DFT results

At the r2SCAN+U level, Ba$_{3}$ScMo$_{2}$O$_{9}$ in Cm shows a V$_{zz}$ at the Sc nucleus of 0.33 ×10²¹ V/m², a scandium electric field gradient (EFG) asymmetry parameter of 0.64, an unsigned quadrupole coupling constant (QCC) of Sc of 1.77 MHz and a Sc NQR frequency ν$_{NQR}$ (highest line) of 0.363 MHz. According to r2SCAN meta-GGA, La2Ir3PtSb4 in P-4m2 has a plasma frequency ω$_{p}$ of 3.76 eV, an RMS Fermi velocity of 4.54 ×10⁵ m/s, a ρ·λ of 16.6 ×10⁻¹⁶ Ω m², a minimum plasma energy ħω_p of 2.53 eV, a max. plasma freq. of 4.25 eV and a ρ$_{0λ}$ along the best axis of 13.4 ×10⁻¹⁶ Ω m². According to HSE06 hybrid DFT, C$_{17}$H$_{18}$O$_{3}$ in P$\bar{1}$ has a computed minimum vertical gap between the valence and conduction bands of 3.62 eV and a computed band gap with SOC of 3.45 eV. According to r2SCAN meta-GGA, CaPtAl$_{3}$ in Pnma has a bare conduction-electron plasma energy E$_{p}$ of 3.71 eV, a smallest principal Drude plasma energy ħω_p of 2.78 eV, an energy of the lowest plasmon mode of 14.87 eV, a negative of the ratio of the real to the imaginary part of the permittivity at 633 nm of 0.14, a solar absorptivity of the opaque material of 40 % and a T$_{lum}$ (film thickness 10 nm) of 27 %. According to r2SCAN+rVV10, Y$_{4}$SnGeTe$_{2}$ in I$\bar{4}$m2 has a plasma frequency ω$_{p}$ of 1.70 eV, an RMS Fermi velocity of 5.04 ×10⁵ m/s, a ρ·λ of 89.6 ×10⁻¹⁶ Ω m², a minimum plasma energy ħω_p of 1.61 eV, a max. plasma freq. of 1.88 eV and a ρ$_{0λ}$ along the best axis of 72.1 ×10⁻¹⁶ Ω m². According to r2SCAN meta-GGA, ZrTi$_{2}$As in Cmcm has a Zr 4d partial density of states at the Fermi level per eV per Zr atom of 0.54, a Ti 3d partial density of states at the Fermi level per eV per Ti atom of 0.94, an As 4s partial density of states at the Fermi level per eV per As atom of 0.009 and an As 4p partial density of states at the Fermi level per eV per As atom of 0.045. At the r2SCAN meta-GGA level, CaAg2GeS4 in I-42m shows a mean atomic volume of 22 Å³/atom. At the r2SCAN meta-GGA level, SrNi in Cmcm shows a bare conduction-electron plasma energy E$_{p}$ of 3.01 eV, a smallest principal Drude plasma energy ħω_p of 2.44 eV, an energy of the lowest plasmon mode of 6.28 eV, a solar absorptivity of the opaque material of 50 %, a T$_{lum}$ (film thickness 10 nm) of 32 % and a bandwidth of hyperbolic dispersion of 0.00 eV. According to r2SCAN meta-GGA, Rh$_{4}$Ir$_{5}$Pt in C2/m has a rhodium 4d occupation number per atom of 8.2, an occupied Rh 4d band center relative to the Fermi level of -3.19 eV, an iridium 5d occupation number per atom of 7.8, an occupied Ir 5d band center relative to the Fermi level of -3.88 eV, a platinum 5d occupation number per atom of 8.8 and an occupied Pt 5d band center relative to the Fermi level of -4.05 eV. According to r2SCAN meta-GGA, Hf$_{3}$Ni$_{7}$As$_{4}$ in C2/m has a bare conduction-electron plasma energy E$_{p}$ of 2.26 eV, a smallest principal Drude plasma energy ħω_p of 1.87 eV, an energy of the lowest plasmon mode of 19.92 eV, a solar absorptivity of the opaque material of 48 %, a T$_{lum}$ (film thickness 10 nm) of 25 % and a bandwidth of hyperbolic dispersion of 0.00 eV. At the r2SCAN meta-GGA level, Mg$_{8}$Ir in I4/mmm shows a computed electronic band gap of 0.0 eV. According to r2SCAN+rVV10, Na$_{3}$MgIn$_{3}$Cl$_{8}$ in R$\bar{3}$m has a hole effective mass m$_{h}$* in the (001) plane of 4.3 mₑ and a c-axis hole effective mass of 0.53 mₑ. According to r2SCAN meta-GGA, Ca$_{2}$Cu$_{3}$AuGe$_{4}$ in P$\bar{4}$m2 has a germanium 4p occupation number per atom of 3.4 and an occupied Ge 4p band center relative to the Fermi level of -3.13 eV. According to r2SCAN meta-GGA, trisilver tetroxide (Ag$_{3}$O$_{4}$) in P2$_{1}$/c has an interband part of Im ε(ω) at a photon energy of 3 eV of 13 and an interband part of Im ε(ω) at a photon energy of 5 eV of 2.0. According to r2SCAN shifted to the HSE06 gap + SOC, KSbPo$_{2}$ in C2/c has a computed excess of the optical onset over the energy gap of 0.18 eV, a threshold energy for direct absorption of 10 per micrometer of 1.20 eV, an optical absorption coefficient for vertical transitions at a wavelength of 589 nm of 47 per μm and a maximum theoretical PV efficiency for a 0.5-micrometer-thick absorber (direct absorption only) of 16.1 %. According to r2SCAN meta-GGA, LaNiPN in P4/nmm has an ε$_{1}$ at 633 nm of 6.6 and an Im(ε) at 633 nm of 5.1. According to r2SCAN meta-GGA, dinickel silicide (Ni$_{2}$Si) in Pmmn has a bandwidth of hyperbolic dispersion of 0.00 eV and a mean imaginary dielectric constant ε₂ due to interband transitions at wavelengths of 800 to 2500 nm of 33. According to HSE06 hybrid DFT, SrLa$_{2}$Te$_{4}$ in Imma has a computed electronic band gap of 1.5 eV. At the r2SCAN meta-GGA level, Na2Ba6Ru2V2O17 in P63/mmc shows an average Bader charge of Na of 0.88 e, an average Bader charge of Ba of 1.62 e, an average Bader charge of Ru of 2.01 e, an average Bader charge of V of 2.21 e and an average Bader charge of O of -1.17 e. At the r2SCAN+U level, Rb$_{3}$CrF$_{7}$ in P4/mbm shows a formation energy from the elements of -3.0 eV atom⁻¹. According to r2SCAN meta-GGA, Ir2GaB in Cmcm has a N(E$_{F}$) including spin-orbit coupling of 0.29 per eV per atom. According to r2SCAN meta-GGA, La$_{6}$BO$_{6}$N$_{3}$ in Cmcm has a VB1–VB2 splitting of 0.00 eV. According to r2SCAN meta-GGA, Li$_{3}$CuH$_{4}$ in Pmn2$_{1}$ has a mean Bader atomic volume of lithium of 3.6 Å^3, a mean Bader atomic volume of copper of 17.3 Å^3 and a mean Bader atomic volume of hydrogen of 11.0 Å^3. According to r2SCAN meta-GGA, MgPd$_{3}$Sn$_{3}$ in R$\bar{3}$ has a mean Bader atomic volume of magnesium of 6.2 Å^3, a mean Bader atomic volume of palladium of 23.0 Å^3 and a mean Bader atomic volume of tin of 23.0 Å^3. According to r2SCAN+rVV10, KOsCl6 in R-3 has an energy offset ΔE to the next same-spin valence band of 0.00 eV. At the r2SCAN+rVV10 shifted to the HSE06 gap level, RuXeF$_{7}$ in P2$_{1}$/c shows a static refractive index n(0) of 1.73, a high-frequency dielectric constant ε$_{∞}$ of 2.98, an index of refraction n for 589 nm light of 1.77, a long-wavelength birefringence of 0.173, a Δn at 589 nm of 0.188 and a V-number of 24. At the r2SCAN meta-GGA level, Ti2RhPd in I4/mmm shows a mean atomic volume of 15 Å³/atom. At the r2SCAN meta-GGA level, Pd7CuAu4 in P-1 shows a formation energy from the elements of -0.1 eV atom⁻¹. At the r2SCAN meta-GGA level, Mg$_{2}$Rh$_{3}$In$_{3}$ in Immm shows a Rh 4d partial density of states at the Fermi level per eV per Rh atom of 0.43, an In 5s partial density of states at the Fermi level per eV per In atom of 0.052 and an In 5p partial density of states at the Fermi level per eV per In atom of 0.24. According to HSE06 hybrid DFT, BaSrZn2F8 in I-4 has a computed electronic band gap of 7.4 eV. According to r2SCAN meta-GGA, RhPt2Ga2 in P-3m1 has a first-neighbor distance r(Pt–Ga) of 2.51 Å and a first-neighbor distance r(Rh–Ga) of 2.57 Å. At the r2SCAN meta-GGA level, the 119Sn Mössbauer spectrum of Ca2InSn in P4/mmm shows a Sn IS vs. CaSnO$_{3}$ or SnO$_{2}$ of 2.24 mm/s, a nuclear quadrupole splitting of Sn of 0.11 mm/s, a V$_{zz}$ at the Sn nucleus of -1.39 ×10²¹ V/m² and a tin electric field gradient (EFG) asymmetry parameter of 0.00.